[DFT-PBEsol] TiHf₂NbO₈ in Pmm2, Ta_Hf (site 2 of 2), 1/4 substitution: density of states within about 0.4 eV of the Fermi energy = 0.162 states/eV per atom
[DFT (r2SCAN)] YZnGa₂ in P4/mmm, La_Y, 1/8 substitution: density of states within about 0.4 eV of the Fermi energy = 0.344 states/eV per atom
[vdW-DF2] Sc₃FeIn₃Ge₂ in P31m: density of states within about 0.4 eV of the Fermi energy = 0.531 states/eV per atom
[revTPSS] Hf₂Ta₃Ge₄ in P2₁/c, neutral Ge_Ta (14-fold site), cell size N_atoms = 36: density of states within about 0.4 eV of the Fermi energy = 0.376 states/eV per atom
[DFT-PBEsol] La₂Pd₅Ge₂ in P4/mmm, neutral Pd_La (12-fold site), cell size N_atoms = 36: density of states within about 0.4 eV of the Fermi energy = 0.548 states/eV per atom
[BLYP] NiCu₂O₄ in Fddd: density of states within about 0.4 eV of the Fermi energy = 0.521 states/eV per atom, DOS spin polarization near EF = -33.36 %, largest single-site spin moment (m_max) = 1.447 μ_B
[DFT (LDA)] VRh₃ in P6₃/mmc, neutral Nᵢ, cell size N_atoms = 24: density of states within about 0.4 eV of the Fermi energy = 0.776 states/eV per atom
[r²SCAN-L] Y₃C in Immm: density of states within about 0.4 eV of the Fermi energy = 1.093 states/eV per atom
[vdW-DF2] Hf5Te4Se4 in C2/m: density of states within about 0.4 eV of the Fermi energy = 0.457 states/eV per atom
[hybrid DFT (HSE06)] Ta₆WMo in I4/mmm, neutral Mo_W, cell size N_atoms = 32: density of states within about 0.4 eV of the Fermi energy = 0.898 states/eV per atom
[WC] RhSn₂ in I4/mcm: density of states within about 0.4 eV of the Fermi energy = 0.392 states/eV per atom
[v2-sregTM] MoReS₂Te₂ in P3m1, Nb_Re (site 1 of 2), 1/6 substitution: density of states within about 0.4 eV of the Fermi energy = 0.405 states/eV per atom